Calculated properties

Compound; System; Method; Remark; Result
Hf0.5Zr0.5O2 (polar orthorhombic Pca2₁) doped with Be on 3.12% of the cation sublattice and charge-balanced by vacancies on 1.56% of O sites; stress-free, one quasi-random Zr16Hf15BeO63 cell, uniform polarization reversal with the polar and spacer layers swapping roles; HSE06 on r2SCAN+rVV10 geometries; "not checked against measurements; may be too low, as this method's own top may lie elsewhere; another path to the same state is lower"; energy barrier for polarization reversal 52.8 meV per formula unit
polar Pca2₁ phase of HfO2 with 12.5 cat.% Ta and N on 6.25% of anion sites; stress-free, one quasi-random Hf28Ta4O60N4 cell, uniform polarization reversal with oxygen crossing the cation planes, through Pbcm; r2SCAN+rVV10; not checked against measurements; "energy barrier for polarization reversal 150.8 meV per formula unit; energy of the switched state referenced to the as-built state, dopants staying on the same sites 4.1 meV per formula unit; Ps = ΔP/2 along the c axis 67.8 μC cm⁻²"
Hf0.5Zr0.5O2 (polar orthorhombic Pca2₁) doped with La on 6.25% of the cation sublattice and charge-balanced by vacancies on 1.56% of O sites; (111) film at +2% biaxial strain, one quasi-random Hf15Zr15La2O63 cell, uniform polarization reversal with oxygen crossing the cation planes, through Pbcm; LDA; not checked against measurements; "energy barrier for polarization reversal 145.8 meV per formula unit; energy of the switched state referenced to the as-built state, dopants staying on the same sites -1.9 meV per formula unit; Ps = ΔP/2 along the c axis 68.7 μC cm⁻²"
Hf0.5Zr0.5O2 (polar orthorhombic Pca2₁) doped with Bi on 12.5% of the cation sublattice and charge-balanced by vacancies on 3.12% of O sites; stress-free, one quasi-random Hf14Zr14Bi4O62 cell, uniform polarization reversal through the tetragonal structure; r2SCAN+rVV10; not checked against measurements; "energy barrier for polarization reversal 54.0 meV per formula unit; energy of the switched state referenced to the as-built state, dopants staying on the same sites 32.8 meV per formula unit; Ps = ΔP/2 along the c axis 40.3 μC cm⁻²"
wurtzite AlN with In on 33.3% of the cation sites; (0001) film at -1% biaxial strain, one quasi-random Al32In16N48 cell, lowest unconstrained path found for polarization reversal in 48 formula units; LDA; not checked against measurements; energy barrier for polarization reversal 101.9 meV per formula unit
polar orthorhombic (Pca21) ZrO2; (001) film at +1% biaxial strain, uniform polarization reversal with the polar and spacer layers swapping roles; r2SCAN; not checked against measurements; "energy barrier for polarization reversal 40.5 meV per formula unit; Ps = ΔP/2 along the c axis 47.6 μC cm⁻²"
HfO2 (polar orthorhombic Pca2₁) doped with Be on 3.12% of the cation sublattice and charge-balanced by vacancies on 1.56% of O sites; stress-free, one quasi-random Hf31BeO63 cell, uniform polarization reversal with oxygen crossing the cation planes, through Pbcm; PBEsol; not checked against measurements; "energy barrier for polarization reversal 167.0 meV per formula unit; energy of the switched state referenced to the as-built state, dopants staying on the same sites 12.9 meV per formula unit; Ps = ΔP/2 along the c axis 70.1 μC cm⁻²"
Ti-substituted Pca2₁ Hf0.5Zr0.5O2, 6.25% of cation sites; (001) film at -2% biaxial strain, one quasi-random Hf15Zr15Ti2O64 cell, uniform polarization reversal with oxygen crossing the cation planes, through Pbcm; r2SCAN+rVV10; not checked against measurements; "energy barrier for polarization reversal 117.0 meV per formula unit; energy of the switched state referenced to the as-built state, dopants staying on the same sites 0.5 meV per formula unit; Ps = ΔP/2 along the c axis 65.4 μC cm⁻²"
wurtzite-type GaN with erbium substituted on 8.33% of the cation sites; stress-free, one quasi-random Ga44Er4N48 cell, lowest unconstrained path found for polarization reversal in 48 formula units; r2SCAN; not checked against measurements; energy barrier for polarization reversal 97.8 meV per formula unit
polar orthorhombic (Pca21) ZrO2 with Ge on 6.25% of the cation sites; (001) film at 0% biaxial strain, one quasi-random Zr30Ge2O64 cell, uniform polarization reversal through the tetragonal structure; r2SCAN+rVV10; not checked against measurements; "energy barrier for polarization reversal 21.7 meV per formula unit; energy of the switched state referenced to the as-built state, dopants staying on the same sites 10.5 meV per formula unit; Ps = ΔP/2 along the c axis 43.4 μC cm⁻²"
polar orthorhombic (Pca21) HfO2 with Zr on 25% of the cation sites, with the dopants filling adjacent cation planes in turn, normal to the polar phase's c axis; stress-free, Hf24Zr8O64 cell, uniform polarization reversal with oxygen crossing the cation planes, through Pbcm; r2SCAN; not checked against measurements; "energy barrier for polarization reversal 172.2 meV per formula unit; energy of the switched state referenced to the as-built state, dopants staying on the same sites 0.0 meV per formula unit; Ps = ΔP/2 along the c axis 68.9 μC cm⁻²"
HfO2 (polar orthorhombic Pca2₁) doped with Sr on 6.25% of the cation sublattice and charge-balanced by vacancies on 3.12% of O sites; stress-free, one quasi-random Hf30Sr2O62 cell, uniform polarization reversal with oxygen crossing the cation planes, through Pbcm; r2SCAN+rVV10; not checked against measurements; "energy barrier for polarization reversal 143.3 meV per formula unit; energy of the switched state referenced to the as-built state, dopants staying on the same sites 0.0 meV per formula unit; Ps = ΔP/2 along the c axis 63.0 μC cm⁻²"
aluminum- and gallium-doped Pca2_1 Hf0.5Zr0.5O2 with the two dopants on 6.25% and 6.25% of the cation sites respectively and 3.12% of the O sites vacant for charge compensation; stress-free, one quasi-random Hf14Zr14Al2Ga2O62 cell, lowest unconstrained path found for polarization reversal in 32 formula units; PBEsol; "not checked against measurements; the polar phase is strongly distorted"; energy barrier for polarization reversal 69.4 meV per formula unit
Hf0.5Zr0.5O2 (polar orthorhombic Pca2₁) doped with Mn on 3.12% of the cation sublattice and charge-balanced by vacancies on 1.56% of O sites; stress-free, one quasi-random Zr16Hf15MnO63 cell, lowest unconstrained path found for polarization reversal in 32 formula units; LDA; not checked against measurements; energy barrier for polarization reversal 40.7 meV per formula unit
Sn-substituted Pca2₁ HfO2, 12.5% of cation sites; stress-free, one quasi-random Hf28Sn4O64 cell, lowest unconstrained path found for polarization reversal in 32 formula units; r2SCAN+rVV10; "not checked against measurements; the saddle is unconfirmed"; energy barrier for polarization reversal 46.3 meV per formula unit
Ce-substituted Pca2₁ HfO2, 25% of cation sites; stress-free, one quasi-random Hf24Ce8O64 cell, lowest unconstrained path found for polarization reversal in 32 formula units; PBEsol; not checked against measurements; energy barrier for polarization reversal 13.7 meV per formula unit
vacancy-compensated ZrO2:Y (space group Pca21, 6.25 at.% Y on a cation basis, 1.56% of O sites empty, dopants filling neighboring cation planes ⊥ c in turn); stress-free, Zr30Y2O63 cell, uniform polarization reversal with oxygen crossing the cation planes, through Pbcm; r2SCAN+rVV10; not checked against measurements; "energy barrier for polarization reversal 141.4 meV per formula unit; energy of the switched state referenced to the as-built state, dopants staying on the same sites -0.1 meV per formula unit; Ps = ΔP/2 along the c axis 71.1 μC cm⁻²"
wurtzite-type GaN with Sc substituting 33.3% of the cations in c-axis-oriented columns; stress-free, Ga32Sc16N48 cell, uniform polarization reversal through the layered hexagonal structure; LDA; not checked against measurements; "energy barrier for polarization reversal 192.3 meV per formula unit; energy of the switched state referenced to the as-built state, dopants staying on the same sites -0.1 meV per formula unit"
wurtzite-type GaN with ytterbium substituted on 16.7% of the cation sites; stress-free, one quasi-random Ga40Yb8N48 cell, lowest unconstrained path found for polarization reversal in 48 formula units; PBEsol; not checked against measurements; energy barrier for polarization reversal 91.4 meV per formula unit
HfO2 (polar orthorhombic Pca2₁) doped with Ba on 3.12% of the cation sublattice and charge-balanced by vacancies on 1.56% of O sites; (111) film at +2% biaxial strain, one quasi-random Hf31BaO63 cell, uniform polarization reversal with the polar and spacer layers swapping roles; HSE06 on r2SCAN+rVV10 geometries; "not checked against measurements; may be too low, as this method's own top may lie elsewhere"; energy barrier for polarization reversal 35.5 meV per formula unit
HfO2 (polar orthorhombic Pca2₁) doped with B on 6.25% of the cation sublattice and charge-balanced by vacancies on 1.56% of O sites; stress-free, one quasi-random Hf30B2O63 cell, uniform polarization reversal through the tetragonal structure; r2SCAN; "not checked against measurements; the tetragonal structure is distorted"; "energy barrier for polarization reversal 78.1 meV per formula unit; energy of the switched state referenced to the as-built state, dopants staying on the same sites 16.6 meV per formula unit; Ps = ΔP/2 along the c axis 46.6 μC cm⁻²"
Pca2₁ Hf0.5Zr0.5O2; (001) film at 0% biaxial strain, one quasi-random Hf16Zr16O64 cell, uniform polarization reversal through the tetragonal structure; r2SCAN; not checked against measurements; "energy barrier for polarization reversal 63.1 meV per formula unit; Ps = ΔP/2 along the c axis 52.0 μC cm⁻²"
polar orthorhombic (Pca21) HfO2; (111) film at -1% biaxial strain, uniform polarization reversal with the polar and spacer layers swapping roles; HSE06 on r2SCAN+rVV10 geometries; "not checked against measurements; may be too low, as this method's own top may lie elsewhere; another path to the same state is lower"; energy barrier for polarization reversal 59.8 meV per formula unit
Ge-substituted Pca2₁ Hf0.5Zr0.5O2, 6.25% of cation sites; (111) film at 0% biaxial strain, one quasi-random Hf15Zr15Ge2O64 cell, lowest unconstrained path found for polarization reversal in 32 formula units; HSE06 on r2SCAN+rVV10 geometries; "not checked against measurements; the saddle is unconfirmed"; energy barrier for polarization reversal 13.2 meV per formula unit